First-principles data

aluminum arsenide (AlAs) (F-43m), gallium on an aluminum site at an antiphase domain boundary lying on (110), with an in-plane translation away from the ideal structure, q = 0
functional: r2SCAN meta-GGA
nearest-neighbour distance of Ga at the site closest to the fault plane: 2.473 Å
nearest-neighbor distance of Ga far from the fault: 2.455 Å
relaxation volume Ω_rel in the bulk-like region distant from the fault: -0.2 Å^3

amorphous SiO2 with one added Ga atom, charge state +3, averaged over the lowest-energy site in each cell
functional: r2SCAN meta-GGA
remark: this method missed its lab check; a learned potential made the glass
separation of the gallium atom from its closest neighbor: 1.77 Å

C1 Si1 (P6_3mc), Ga substituting for Si at the 30° Si-core basal Shockley partial, 4H polytype, Burgers vector 1/3⟨1-100⟩, line along ⟨11-20⟩, glide plane (0001), core structure: glide set, with its core atoms paired along the line, one defect per 12.3 Å of line
functional: r2SCAN meta-GGA
d_NN(Ga), bulk, q = -1: 2 Å
net charge on the gallium atom from Löwdin population analysis, for the bulk defect with total charge -1: 0.53 e